Calculated properties

Within r2SCAN+rVV10, initially bare HfO<sub>2</sub>(-111) (monoclinic phase) + 0.8 HBr/nm² adsorbed (cell area 1.31 nm²) is found to have a Q<sub>Bader</sub> (mean, before modification) of surface Hf that ends up bonded to 1 added Br of 2.69 e, a mean atoms-in-molecules (AIM) Bader charge after the modification for surface Hf having 1 added Br in its coordination shell of 2.67 e, a mean Hf–O back-bond length before modification, for back bonds that stay intact, surface Hf bonded to 1 of the added Br of 2.098 Å and an avg. Hf-O back bond length, modified surface, intact bonds, surface Hf with 1 added Br of 2.150 Å. Within r2SCAN+rVV10, originally adsorbate-free amorphous InGaZnO<sub>4</sub> following an uptake of 1.7 HF per nm² (cell area 1.16 nm²) (remark: a rebuilt layer, which a real surface needn't reach; one patch of a glass that a learned potential made) is found to have a Q<sub>Bader</sub> (mean, before modification) of surface Zn that ends up bonded to 1 added F of 1.28 e, a mean atoms-in-molecules (AIM) Bader charge after the modification for surface Zn having 1 added F in its coordination shell of 1.33 e, a mean Zn–O back-bond length before modification, for back bonds that stay intact, surface Zn bonded to 1 of the added F of 1.905 Å and an avg. Zn-O back bond length, modified surface, intact bonds, surface Zn with 1 added F of 1.931 Å. a rearranged form of amorphous Si3N4 with NH2 and NH, after adsorbing 6.9 HCl per nm² (1.16 nm² cell) was studied in r2SCAN+rVV10 (remark: a rebuilt layer, which a real surface needn't reach; one patch of a glass that a learned potential made), where its Q<sub>Bader</sub> (mean, before modification) of surface N that ends up bonded to 2 added H equals -1.98 e, its mean atoms-in-molecules (AIM) Bader charge after the modification for surface N having 2 added H in its coordination shell equals -1.44 e, its mean N–Si back-bond length before modification, for back bonds that stay intact, surface N bonded to 2 of the added H equals 1.745 Å and its avg. N-Si back bond length, modified surface, intact bonds, surface N with 2 added H equals 1.832 Å. Within r2SCAN+rVV10, initially bare diamond(100), with symmetric dimers (2×1), after adsorbing 19.8 F per nm² (1.01 nm² cell) (remark: a rebuilt layer, which a real surface needn't reach; r2SCAN+rVV10's magnetism here may be an artefact; this coverage is unstable against its neighbours, or a lower structure was missed) is found to have a Q<sub>Bader</sub> (mean, before modification) of surface C that ends up bonded to 1 added F of -0.04 e, a mean atoms-in-molecules (AIM) Bader charge after the modification for surface C having 1 added F in its coordination shell of 0.66 e, an initial mean bond distance to back-bonded C neighbours, intact bonds, for surface C that takes up 1 added F of 1.469 Å and a mean C–C back-bond length after modification, intact back bonds of surface C bonded to 1 added F of 1.568 Å. initially bare ZrO<sub>2</sub>(-111) (monoclinic phase) + 0.8 HBr/nm² adsorbed (cell area 1.33 nm²) was studied in r2SCAN+rVV10, where its Q<sub>Bader</sub> (mean, before modification) of surface O that ends up bonded to 1 added H equals -1.21 e, its mean atoms-in-molecules (AIM) Bader charge after the modification for surface O having 1 added H in its coordination shell equals -1.29 e, its mean O–Zr back-bond length before modification, for back bonds that stay intact, surface O bonded to 1 of the added H equals 1.979 Å and its avg. O-Zr back bond length, modified surface, intact bonds, surface O with 1 added H equals 2.178 Å. initially bare NiAl(110), after adsorbing 8.7 Cl per nm² (0.92 nm² cell) was studied in r2SCAN+rVV10, where its Q<sub>Bader</sub> (mean, before modification) of surface Al that ends up bonded to 2 added Cl equals 1.51 e, its mean atoms-in-molecules (AIM) Bader charge after the modification for surface Al having 2 added Cl in its coordination shell equals 2.02 e, its mean Al–Ni back-bond length before modification, for back bonds that stay intact, surface Al bonded to 2 of the added Cl equals 2.508 Å and its avg. Al-Ni back bond length, modified surface, intact bonds, surface Al with 2 added Cl equals 2.498 Å. Within r2SCAN+rVV10, initially bare Ir(111), after adsorbing 11.8 H per nm² (0.76 nm² cell) is found to have a Q<sub>Bader</sub> (mean, before modification) of surface Ir that ends up bonded to 1 added H of -0.07 e, a mean atoms-in-molecules (AIM) Bader charge after the modification for surface Ir having 1 added H in its coordination shell of 0.02 e, an initial mean bond distance to back-bonded Ir neighbours, intact bonds, for surface Ir that takes up 1 added H of 2.699 Å and a mean Ir–Ir back-bond length after modification, intact back bonds of surface Ir bonded to 1 added H of 2.699 Å. AlN(10-10), with one F on each top Al and one H on each top N, after replacing 1.1 N per nm² by 3 F each (cell area 0.93 nm²) was studied in r2SCAN+rVV10 (remark: a rebuilt layer, which a real surface needn't reach), where its Q<sub>Bader</sub> (mean, before modification) of surface Al that ends up bonded to 1 added F equals 2.51 e, its mean atoms-in-molecules (AIM) Bader charge after the modification for surface Al having 1 added F in its coordination shell equals 2.53 e, its mean Al–N back-bond length before modification, for back bonds that stay intact, surface Al bonded to 1 of the added F equals 1.882 Å and its avg. Al-N back bond length, modified surface, intact bonds, surface Al with 1 added F equals 1.857 Å. Within r2SCAN+rVV10, initially clean Al(110) after adsorption of 6.7 S atoms per nm² (cell area 0.90 nm²) (remark: a rebuilt layer, which a real surface needn't reach) is found to have a Q<sub>Bader</sub> (mean, before modification) of surface Al that ends up bonded to 1 added S of -0.02 e, a mean atoms-in-molecules (AIM) Bader charge after the modification for surface Al having 1 added S in its coordination shell of 0.48 e, an initial mean bond distance to back-bonded Al neighbours, intact bonds, for surface Al that takes up 1 added S of 2.803 Å and a mean Al–Al back-bond length after modification, intact back bonds of surface Al bonded to 1 added S of 2.862 Å. Within r2SCAN+rVV10, formerly bare MgO(100) after exchanging 0.7 O per nm² for Cl at 2 Cl per O (cell area 1.41 nm²) is found to have a Q<sub>Bader</sub> (mean, before modification) of surface Mg that ends up bonded to 1 added Cl of 1.74 e, a mean atoms-in-molecules (AIM) Bader charge after the modification for surface Mg having 1 added Cl in its coordination shell of 1.74 e, a mean Mg–O back-bond length before modification, for back bonds that stay intact, surface Mg bonded to 1 of the added Cl of 2.094 Å and an avg. Mg-O back bond length, modified surface, intact bonds, surface Mg with 1 added Cl of 2.093 Å. F-adsorbed InP(110) (θ = 12.2 F/nm², initially adsorbate-free surface) (cell area 1.47 nm²) was studied in r2SCAN+rVV10 (remark: a rebuilt layer, which a real surface needn't reach), where its mean Bader charge before the modification, lifted surface P bonded to 6 F of the added atoms equals -0.82 e and its final mean Bader charge on lifted surface P with 6 bonds to added F equals 4.02 e. partially Br-substituted Si(110):H (one H per top Si atom, 2.4 H nm⁻² exchanged for Br) (cell area 1.25 nm²) was studied in r2SCAN+rVV10, where its Q<sub>Bader</sub> (mean, before modification) of surface Si that ends up bonded to 1 added Br equals 0.67 e, its mean atoms-in-molecules (AIM) Bader charge after the modification for surface Si having 1 added Br in its coordination shell equals 0.43 e, its initial mean bond distance to back-bonded Si neighbours, intact bonds, for surface Si that takes up 1 added Br equals 2.346 Å and its mean Si–Si back-bond length after modification, intact back bonds of surface Si bonded to 1 added Br equals 2.345 Å. initially bare α-quartz SiO2(0001), closed by siloxane bridges, after replacing 7.0 O per nm² by 2 Cl each (1.44 nm² cell) was studied in r2SCAN+rVV10 (remark: a rebuilt layer, which a real surface needn't reach), where its mean Bader charge before the modification, lifted surface Si bonded to 2 Cl of the added atoms equals 3.35 e, its final mean Bader charge on lifted surface Si with 2 bonds to added Cl equals 3.22 e, its average length of the intact Si–O back bonds before surface modification (lifted surface Si bonded to 2 added Cl) equals 1.609 Å and its average length of the intact Si–O back bonds after surface modification (lifted surface Si bonded to 2 added Cl) equals 1.610 Å. formerly bare TiN(100) after exchanging 8.4 N per nm² for O at 2 O per N (cell area 0.71 nm²) was studied in r2SCAN+rVV10 (remark: a rebuilt layer, which a real surface needn't reach), where its mean Bader charge before the modification, lifted surface Ti bonded to 3 O of the added atoms equals 1.84 e, its final mean Bader charge on lifted surface Ti with 3 bonds to added O equals 2.06 e, its average length of the intact Ti–N back bonds before surface modification (lifted surface Ti bonded to 3 added O) equals 2.119 Å and its average length of the intact Ti–N back bonds after surface modification (lifted surface Ti bonded to 3 added O) equals 1.881 Å. the (111) surface of cubic bixbyite In<sub>2</sub>O<sub>3</sub>, initially clean, following adsorption of 10.1 HF nm⁻² (cell area 1.78 nm²) was studied in r2SCAN+rVV10 (remark: a rebuilt layer, which a real surface needn't reach), where its mean Bader charge before the modification, lifted surface O bonded to 2 H of the added atoms equals -1.26 e, its final mean Bader charge on lifted surface O with 2 bonds to added H equals -1.24 e, its average length of the intact O–In back bonds before surface modification (lifted surface O bonded to 2 added H) equals 2.135 Å and its average length of the intact O–In back bonds after surface modification (lifted surface O bonded to 2 added H) equals 2.183 Å. Within r2SCAN+rVV10, initially bare Ge(100), with buckled dimers (p(2×2)), after adsorbing 6.3 Cl per nm² (1.28 nm² cell) is found to have a Q<sub>Bader</sub> (mean, before modification) of surface Ge that ends up bonded to 1 added Cl of 0.07 e, a mean atoms-in-molecules (AIM) Bader charge after the modification for surface Ge having 1 added Cl in its coordination shell of 0.52 e, an initial mean bond distance to back-bonded Ge neighbours, intact bonds, for surface Ge that takes up 1 added Cl of 2.500 Å and a mean Ge–Ge back-bond length after modification, intact back bonds of surface Ge bonded to 1 added Cl of 2.472 Å.